DFT results

| crystal | space group | case | method | remark | result | measured |
|---|---|---|---|---|---|---|
| Ni4Hf | I4/m | on the lattice of TaNi4 | HSE06 | - | lowest ω_opt(Γ) (< 0 if imaginary) 159.8 cm⁻¹ | - |
| Ca3LaFe4C4 | I4mm | -1.5% biaxial strain in the (100) plane | PBEsol | - | lowest ω_opt(Γ) (< 0 if imaginary) 92.89 cm⁻¹ | - |
| Al2InPdBa | I4mm | - | PBEsol | - | lowest ω_opt(Γ) (< 0 if imaginary) 69.19 cm⁻¹ | - |
| VZrTa3N5 | P3m1 | - | PBEsol | - | lowest ω_opt(Γ) (< 0 if imaginary) 80.21 cm⁻¹; ab-plane electron-phonon resistivity at 300 K 18.63 μΩ·cm; c-axis electron-phonon resistivity at 300 K 120.4 μΩ·cm; total EPC strength λ 0.226; electron MFP at 300 K 14.59 nm | - |
| CoMnBaP2 | I-4m2 | - | HSE06 | - | lowest ω_opt(Γ) (< 0 if imaginary) 99.25 cm⁻¹ | - |
| CdK2GeS4 | C2 | - | PET-OMAD-S+D3(BJ) (machine-learned potential) | - | lowest ω_opt(Γ) (< 0 if imaginary) 48.45 cm⁻¹ | - |
| PbSiO3 | Pm-3m | - | PBEsol | - | lowest ω_opt(Γ) (< 0 if imaginary) 135.1 cm⁻¹; one-third of the trace of the high-frequency dielectric tensor 6.043; polarization-averaged long-wavelength refractive index 2.458; linear birefringence (e-ray index minus o-ray index) 0.000 | PbSiO3 (alamosite, P2/c): size of the birefringence = 0.021 (single crystal, at 589 nm); PbSiO3 (monoclinic): refractive index = 1.961 (at 589 nm, anisotropic crystal) |
| CsRb2LaI6 | R3 | - | r²SCAN | - | lowest ω_opt(Γ) (< 0 if imaginary) 22.17 cm⁻¹; one-third of the trace of the high-frequency dielectric tensor 2.801; polarization-averaged long-wavelength refractive index 1.673; linear birefringence (e-ray index minus o-ray index) 0.000 | - |
| Ag2RbFrTe2 | P-3m1 | on the lattice of FrKAg2Te2 | r²SCAN | - | lowest ω_opt(Γ) (< 0 if imaginary) 39.85 cm⁻¹ | - |
| Sc2S3 | R-3c | - | PBEsol | - | lowest ω_opt(Γ) (< 0 if imaginary) 106.3 cm⁻¹; one-third of the trace of the high-frequency dielectric tensor 8.778; polarization-averaged long-wavelength refractive index 2.963; linear birefringence (e-ray index minus o-ray index) 0.035 | - |
| Al6WTaTi4 | C2/m | - | PET-OMat-S (machine-learned potential) | - | lowest ω_opt(Γ) (< 0 if imaginary) 69.00 cm⁻¹ | - |
| ZnBe3SeTe3 | R3m | - | PBEsol | - | lowest ω_opt(Γ) (< 0 if imaginary) 42.76 cm⁻¹; one-third of the trace of the high-frequency dielectric tensor 7.590; polarization-averaged long-wavelength refractive index 2.755; linear birefringence (e-ray index minus o-ray index) 0.011 | - |
| SnGe2Si5 | Pmm2 | - | LDA | - | lowest ω_opt(Γ) (< 0 if imaginary) 66.47 cm⁻¹ | - |
| ZrS2 | R-3m | - | LDA | - | lowest ω_opt(Γ) (< 0 if imaginary) 27.17 cm⁻¹ | - |
| Al4MnTi3Y2C2 | Fmmm | - | r²SCAN | not the ground state | lowest ω_opt(Γ) (< 0 if imaginary) 94.76 cm⁻¹ | - |
| wolframite-type MoNiO4 | P2/c | -1% biaxial strain in the (001) plane | HSE06 | not the ground state | lowest ω_opt(Γ) (< 0 if imaginary) 102.7 cm⁻¹ | - |